crystal & space group & functional & formation energy per atom [eV per atom] \\
\hline
K$_{2}$Zn$_{3}$Te$_{4}$ & Ibam & r2SCAN+rVV10 & -0.79 \\